crystal  symmetry  case  theory  result
monoclinic YAl₃O₆  #15  at 600 K  r2SCAN  median heat-carrier MFP 14 nm; median group velocity of heat-carrying phonons 4.3 km s⁻¹; thermal-conductivity-weighted median phonon lifetime 3.0 ps
hexagonal InTa₇O₁₉  #188  at 300 K  r2SCAN  phonon thermal conductivity 1.5 W m-1 K-1; lattice contribution to thermal conductivity in the isotopically pure limit 1.5 W m-1 K-1; phonon thermal conductivity for a grain size of 100 nm 1.5 W m-1 K-1; thermal diffusivity due to phonons 0.60 mm²/s; C_V/V 2.53 MJ/(m³ K); heat-capacity-weighted phonon–phonon linewidth in per cent of frequency 6.2